Compound  System  Functional  Remark  Result
fluorinated α-Al2O3(0001), with 10.2 F per nm²  ligand transfer F* + TiCl4 → Cl* + TiFCl3, which hands Cl to a top Al atom (originally bonded to 2 O and 2 F), 1.37 nm² cell  RPBE//r2SCAN+rVV10  not checked against measurements; the starting site has a lower form  energy of the most stable bound configuration located relative to reactants at infinite separation -0.08 eV; reaction energy from the most strongly bound state found to the separated products 0.08 eV
ZnF2(110)  ligand transfer F* + GeCl4 → Cl* + GeFCl3, which hands Cl to a top Zn atom (originally bonded to 5 F), 1.65 nm² cell  rev-vdW-DF2//r2SCAN+rVV10  not checked against measurements  energy of the most stable bound configuration located relative to reactants at infinite separation -0.87 eV; reaction energy from the most strongly bound state found to the separated products 0.72 eV
(101̄0) surface of LaCl₃  ligand transfer Cl* + Sn(acac)2 → acac* + SnCl(acac), which hands acac to a top La atom (originally bonded to 8 Cl), 1.96 nm² cell  HSE06-D3(BJ)//r2SCAN+rVV10  not checked against measurements  energy of the most stable bound configuration located relative to reactants at infinite separation -2.24 eV; reaction energy from the most strongly bound state found to the separated products 1.47 eV
(110) surface of MgF₂  ligand transfer F* + AlCl3 → Cl* + AlFCl2, which hands Cl to a top Mg atom (originally bonded to 5 F), 1.58 nm² cell  ωB97M-V//r2SCAN+rVV10  not checked against measurements  energy of the most stable bound configuration located relative to reactants at infinite separation -2.69 eV
(011̄2) surface of InF₃  ligand transfer F* + SnCl4 → Cl* + SnFCl3, which hands Cl to a top In atom (originally bonded to 6 F), 1.17 nm² cell  HSE06-D3(BJ)//r2SCAN+rVV10  not checked against measurements  energy of the most stable bound configuration located relative to reactants at infinite separation -1.55 eV; reaction energy from the most strongly bound state found to the separated products 1.54 eV
(111) surface of CdF₂  ligand transfer F* + TiCl4 → Cl* + TiFCl3, which hands Cl to a top Cd atom (originally bonded to 7 F), 1.50 nm² cell  r2SCAN+rVV10  not checked against measurements  energy of the most stable bound configuration located relative to reactants at infinite separation -2.39 eV; reaction energy from the most strongly bound state found to the separated products 1.41 eV
fluorinated wurtzite ZnO (101̄0) surface with an F coverage of 11.9 nm⁻²  ligand transfer F* + Sn(CH3)4 → CH3* + SnF(CH3)3, which hands CH3 to a top Zn atom (originally bonded to 4 F and 1 O), 1.34 nm² cell  RPBE//r2SCAN+rVV10  not checked against measurements; the surface is metastable, as it has a lower form  energy of the most stable bound configuration located relative to reactants at infinite separation 0.70 eV; reaction energy from the most strongly bound state found to the separated products -0.14 eV
CaF2(111)  ligand transfer F* + HCl → Cl* + HF, which hands Cl to a top Ca atom (originally bonded to 7 F), 1.52 nm² cell  rev-vdW-DF2//r2SCAN+rVV10  not checked against measurements  energy of the most stable bound configuration located relative to reactants at infinite separation -0.75 eV; reaction energy from the most strongly bound state found to the separated products 0.64 eV
5-fold site of α-AlF₃(011̄2)  ligand transfer F* + SiCl2(CH3)2 → Cl* + SiFCl(CH3)2, which hands Cl to a top Al atom (originally bonded to 5 F), 1.92 nm² cell  RPBE//r2SCAN+rVV10  not checked against measurements  energy of the most stable bound configuration located relative to reactants at infinite separation -0.46 eV
fluorinated m-HfO₂(1̄11) with 18.3 F/nm²  ligand transfer F* + TiCl4 → Cl* + TiFCl3, which hands Cl to a top Hf atom (originally bonded to 5 F and 3 O), 1.31 nm² cell  rev-vdW-DF2//r2SCAN+rVV10  not checked against measurements; the starting site has a lower form; the surface is metastable, as it has a lower form  energy of the most stable bound configuration located relative to reactants at infinite separation -0.75 eV
(0001) surface of LaF₃  ligand transfer F* + BCl3 → Cl* + BFCl2, which hands Cl to a top La atom (originally bonded to 9 F; already with 2 Cl in place of as many F), 1.33 nm² cell  ωB97M-V//r2SCAN+rVV10  not checked against measurements  energy of the most stable bound configuration located relative to reactants at infinite separation -2.05 eV
(100) surface of HfF₄  ligand transfer F* + TiCl4 → Cl* + TiFCl3, which hands Cl to a top Hf atom (originally bonded to 6 F; already with 1 Cl in place of as many F), 1.52 nm² cell  ωB97M-V//r2SCAN+rVV10  not checked against measurements  energy of the most stable bound configuration located relative to reactants at infinite separation -1.11 eV; reaction energy from the most strongly bound state found to the separated products 1.37 eV